First-principles data

formula	symmetry	case	theory	remark	result
adlayer of Me-amd on Si-terminated CoSi2(111)	-	1.49 nm² cell, Me-amd: N,N'-dimethylacetamidinate	rev-vdW-DF2	-	work function at a coverage of 0.7 per nm² 4.08 eV; mean net charge per adsorbate from Bader analysis, coverage 0.7 per nm² -0.64 e; work function at a coverage of 1.3 per nm² 3.23 eV; mean net charge per adsorbate from Bader analysis, coverage 1.3 per nm² -0.75 e; work function at a coverage of 2.0 per nm² 2.73 eV; mean net charge per adsorbate from Bader analysis, coverage 2.0 per nm² -0.77 e
NiSi	Pnma, no. 62	substrate-free layer, 1.17 nm thick, parallel to the (010) plane, 7 atomic layers thick, top surface covered by an ordered hydrogen overlayer at 3.5 atoms nm⁻²	PBEsol on rescaled r2SCAN geometries	this method missed its lab check on elements' work functions	(Φ_top + Φ_bottom)/2 4.79 eV
MoSi2	I4/mmm	free-standing 0.78 nm thick (001) film, 6 atomic layers, both faces Si-terminated and cut 1.29 Å above the next Mo layer, with 9.7 F atoms/nm² adsorbed in an ordered layer on the top face	RPBE on rescaled r2SCAN geometries	this method missed its lab check on elements' work functions	(Φ_top + Φ_bottom)/2 5.33 eV
Rh(211) bearing an acac adlayer	-	1.07 nm² cell, acac: acetylacetonate	rev-vdW-DF2	-	work function at a coverage of 3.7 per nm² 4.75 eV; mean net charge per adsorbate from Bader analysis, coverage 3.7 per nm² -0.43 e; work function at a coverage of 4.7 per nm² 4.77 eV; mean net charge per adsorbate from Bader analysis, coverage 4.7 per nm² -0.44 e
single Na atom on free-standing graphene with a C monovacancy whose 3 edge atoms are substituted by N	-	adsorbed state, 71-atom supercell of the sheet	r2SCAN+rVV10	-	work function on the side with the atom 3.50 eV
pseudomorphic Ir film on W(110)	-	2-ML overlayer	r2SCAN+rVV10	-	work function, φ 5.63 eV; shortest adlayer–W(substrate) interatomic distance, first adlayer 2.67 Å; Bader partial charge per atom in the first layer -0.33 e; absolute Hirshfeld spin moment per atom of the top layer 0.52 μB; εd − EF (top layer) -2.05 eV
AlCo	Pm-3m, no. 221	substrate-free layer, 1.2 nm thick, parallel to the (110) plane, 6-layer slab	DFT-PBEsol	this method missed its lab check on elements' work functions	electron work function 4.95 eV
pseudomorphic V film on Cu(100)	-	2-ML overlayer	r2SCAN+rVV10	-	work function, φ 5.12 eV; shortest adlayer–Cu(substrate) interatomic distance, first adlayer 2.66 Å; Bader partial charge per atom in the first layer 0.39 e; absolute Hirshfeld spin moment per atom of the top layer 0.00 μB; εd − EF (top layer) 0.69 eV
nickel (111) surface with adsorbed CH₃C	-	0.85 nm² of surface per periodic cell	rev-vdW-DF2	-	work function at a coverage of 5.9 per nm² 3.64 eV; mean net charge per adsorbate from Bader analysis, coverage 5.9 per nm² -0.34 e; work function at a coverage of 7.1 per nm² 3.50 eV; mean net charge per adsorbate from Bader analysis, coverage 7.1 per nm² -0.35 e; work function at a coverage of 8.3 per nm² 3.38 eV; mean net charge per adsorbate from Bader analysis, coverage 8.3 per nm² -0.35 e
Al3Sc	Pm-3m	free-standing 0.46 nm diameter [100] nanowire, 4 atoms per repeat, as Al3Sc	DFT-r2SCAN	this method missed its lab check on elements' work functions; magnetic here, unlike the bulk, perhaps spuriously	electron work function 3.67 eV
platinum (111) surface with adsorbed PF₃	-	1.29 nm² of surface per periodic cell	rev-vdW-DF2	a forced packing, past saturation	work function at a coverage of 6.2 per nm² 5.96 eV; mean net charge per adsorbate from Bader analysis, coverage 6.2 per nm² 0.21 e; work function at a coverage of 7.0 per nm² 5.88 eV; mean net charge per adsorbate from Bader analysis, coverage 7.0 per nm² 0.20 e
clean Al(111) surface after uptake of 21.8 H atoms/nm²	-	simulation cell with a 0.83 nm² cross-section parallel to the surface	r2SCAN+rVV10	a rebuilt layer, which a real surface needn't reach; this method missed its lab check on level shifts	E_vac − EF 4.26 eV; work-function difference, modified minus unmodified surface 0.08 eV
RhSi	P2₁3, no. 198	freestanding nanowire (growth direction [111], diameter 0.45 nm), 10 atoms per unit cell, composition Rh₅Si₅	RPBE on rescaled r2SCAN geometries	this method missed its lab check on elements' work functions; partly reconstructed from the ideal cut	electron work function 4.35 eV
initially bare Cu(111), after adsorbing 27.3 H per nm²	-	0.66 nm² cell	rev-vdW-DF2//r2SCAN+rVV10	a rebuilt layer, which a real surface needn't reach; r2SCAN+rVV10 missed its lab check on level shifts	E_vac − EF 4.84 eV; work-function difference, modified minus unmodified surface -0.22 eV
TiN	Fm-3m, no. 225	substrate-free layer, 0.61 nm thick, parallel to the (111) plane, 5-layer slab, Ti-terminated on both sides	DFT-r2SCAN	this method missed its lab check on elements' work functions; magnetic here, unlike the bulk, perhaps spuriously	electron work function 4.49 eV
initially bare cubic TaN(100), after adsorbing 10.4 O per nm²	-	0.77 nm² cell	r2SCAN+rVV10	a rebuilt layer, which a real surface needn't reach; r2SCAN+rVV10's magnetism here may be an artefact; the slab may be too thin; the starting surface has a lower form	E_vac − EF 5.13 eV; work-function difference, modified minus unmodified surface 2.01 eV
Nb	Im-3m, no. 229	freestanding nanowire (growth direction [100], diameter 1.06 nm), 16 atoms in one repeat length	RPBE on rescaled r2SCAN geometries	this method missed its lab check on elements' work functions; run without spin, though it may be magnetic	electron work function 3.65 eV
clean (0001) facet of Ru	-	inhibitor layer of C6H6 (bound by C6H6 → C6H6*), inhibitor coverage 0.6 nm⁻² (molecules), 1.57 nm² cell	r2SCAN+rVV10	-	work function φ 4.46 eV
pseudomorphic Ir film on Al(111)	-	3-ML overlayer	r2SCAN+rVV10	-	work function, φ 5.58 eV; shortest adlayer–Al(substrate) interatomic distance, first adlayer 2.54 Å; absolute Hirshfeld spin moment per atom of the top layer 0.00 μB; εd − EF (top layer) -2.13 eV
pseudomorphic Pd film on V(100)	-	3-ML overlayer	r2SCAN+rVV10	the slab's magnetism may be an artefact	work function, φ 5.09 eV; minimum interatomic distance between the first monolayer and substrate V 2.56 Å; Bader partial charge per atom in the first layer -0.62 e; absolute Hirshfeld spin moment per atom of the top layer 0.04 μB; εd − EF (top layer) -1.49 eV
pseudomorphic Pt film on Ir(110)	-	3-ML overlayer	r2SCAN+rVV10	-	work function, φ 5.52 eV; shortest adlayer–Ir(substrate) interatomic distance, first adlayer 2.72 Å; Bader partial charge per atom in the first layer -0.07 e; absolute Hirshfeld spin moment per atom of the top layer 0.02 μB; εd − EF (top layer) -2.25 eV
adlayer of iPr-dad on Co(0001)	-	1.33 nm² cell, iPr-dad: 1,4-diisopropyl-1,4-diazabutadiene	rev-vdW-DF2	-	work function at a coverage of 0.8 per nm² 4.15 eV; mean net charge per adsorbate from Bader analysis, coverage 0.8 per nm² -0.80 e; work function at a coverage of 1.5 per nm² 3.59 eV; mean net charge per adsorbate from Bader analysis, coverage 1.5 per nm² -0.94 e; work function at a coverage of 2.3 per nm² 3.24 eV; mean net charge per adsorbate from Bader analysis, coverage 2.3 per nm² -0.98 e
pseudomorphic Rh on Ni(100)	-	3 monolayers	r2SCAN+rVV10	-	work function, φ 5.31 eV; shortest adlayer–Ni(substrate) interatomic distance, first adlayer 2.59 Å; Bader partial charge per atom in the first layer -0.08 e; absolute Hirshfeld spin moment per atom of the top layer 0.11 μB; εd − EF (top layer) -2.19 eV
pseudomorphic Fe film on Pt(100)	-	3-ML overlayer	r2SCAN+rVV10	the program warned about an electronic state	work function, φ 3.92 eV; shortest adlayer–Pt(substrate) interatomic distance, first adlayer 2.59 Å; Bader partial charge per atom in the first layer 0.44 e; absolute Hirshfeld spin moment per atom of the top layer 3.22 μB; εd − EF (top layer) -1.56 eV
pseudomorphic Mo on Pd(111)	-	3 monolayers	r2SCAN+rVV10	the slab's magnetism may be an artefact	work function, φ 5.12 eV; shortest adlayer–Pd(substrate) interatomic distance, first adlayer 2.69 Å; Bader partial charge per atom in the first layer 0.28 e; absolute Hirshfeld spin moment per atom of the top layer 0.00 μB; εd − EF (top layer) 0.00 eV
layer of Cl adatoms on the Mo/N-terminated β-Mo₂N(001) surface	-	1.08 nm² of surface per periodic cell	rev-vdW-DF2	-	work function at a coverage of 10.2 per nm² 6.05 eV; mean net charge per adsorbate from Bader analysis, coverage 10.2 per nm² -0.43 e; work function at a coverage of 11.1 per nm² 5.92 eV; mean net charge per adsorbate from Bader analysis, coverage 11.1 per nm² -0.40 e
clean Mo(100) surface after uptake of 2.5 N atoms/nm²	-	simulation cell with a 0.79 nm² cross-section parallel to the surface	r2SCAN+rVV10	r2SCAN+rVV10's magnetism here may be an artefact; this method missed its lab check on level shifts	E_vac − EF 3.82 eV; work-function difference, modified minus unmodified surface -0.33 eV
adlayer of CH₃O on Al-terminated γ-TiAl(110)	-	1.37 nm² of surface per periodic cell	rev-vdW-DF2	the surface itself rearranges	work function at a coverage of 7.3 per nm² 2.63 eV; mean net charge per adsorbate from Bader analysis, coverage 7.3 per nm² -0.93 e
RuSi	Pm-3m, no. 221	substrate-free layer, 1.77 nm thick, parallel to the (111) plane, 21-layer slab, Si-terminated on both sides	PBEsol on rescaled r2SCAN geometries	this method missed its lab check on elements' work functions	electron work function 4.99 eV
pseudomorphic Ni film on Co(0001)	-	2-ML overlayer	r2SCAN+rVV10	-	work function, φ 4.96 eV; shortest adlayer–Co(substrate) interatomic distance, first adlayer 2.46 Å; Bader partial charge per atom in the first layer -0.03 e; absolute Hirshfeld spin moment per atom of the top layer 0.78 μB; εd − EF (top layer) -1.78 eV
NiAl	Pm-3m	free-standing 0.41 nm thick (111) film, 5 atomic layers, both faces Al-terminated	DFT-r2SCAN	this method missed its lab check on elements' work functions	electron work function 4.55 eV
niobium adatom layer on the silicon-terminated NbSi₂(10-12) surface	-	1.53 nm² of surface per periodic cell	rev-vdW-DF2	the surface itself rearranges; lies above a mixture of thinner and denser layers in rev-vdW-DF2	work function at a coverage of 2.6 per nm² 4.21 eV; mean net charge per adsorbate from Bader analysis, coverage 2.6 per nm² 0.62 e